{"compound": "amorphous In-Ga-Zn oxide (In:Ga:Zn = 1:1:2)", "system": "In atom (bonded to 5 O; 2.51 Å from the defect) at interstitial H (charge -1; as a hydroxyl; nearest metals In at 2.5 Å, In at 2.6 Å, Zn at 2.6 Å, Zn at 2.8 Å and In at 2.9 Å)", "method": "LAK on r2SCAN geometries", "remark": "such values missed their lab check, which had only other elements; a learned potential made the glass; metals trap two of the electrons, and in HSE06 such forms are almost never as stable as charge +1", "quadrupole coupling C_Q of ¹¹⁵In [MHz]": 147}
{"compound": "amorphous InGaZnO4 (cooled at 3 K/ps)", "system": "Ga atom (bonded to 4 O; 3.35 Å from the defect) at an O vacancy holding one H (charge -1; as H on metal; the missing O was bonded to 2 In, 1 Ga and 1 Zn; nearest metals In at 1.3 Å, In at 2.1 Å, Ga at 2.3 Å, Zn at 2.7 Å and Ga at 3.4 Å)", "method": "DFT-r2SCAN", "remark": "such values missed their lab check; a learned potential made the glass; metals trap two of the electrons, and in HSE06 such forms are almost never as stable as charge +1", "quadrupole coupling C_Q of ⁷¹Ga [MHz]": -21.0, "field-gradient asymmetry η": 0.72}
{"compound": "CH3CHCH2–MoSi2(110) adsorption system (tetragonal substrate, molybdenum/silicon surface termination)", "method": "rev-vdW-DF2", "remark": "this method missed its lab check", "adsorption energy (negative if bound) [eV]": -1.23, "formation energy (against CH4(g) and H2(g)) [eV]": 1.60}
{"compound": "ordered In0.125Al0.875N", "space_group": "Cm, #8", "system": "In-site Er, alloy with an ordered atomic arrangement", "method": "DD-RSH-CAM", "zero phonon line (electron capture at charge +1) [eV]": 4.42, "relaxation energy (electron capture at charge +1) [eV]": 0.81, "mean phonon energy (electron capture at charge +1) [meV]": 70, "lower bound on the Huang Rhys factor (electron capture at charge +1)": 11.6, "classical barrier to nonradiative capture (electron capture at charge +1) [eV]": 4.04, "emission peak if radiative (electron capture at charge +1) [eV]": 3.61}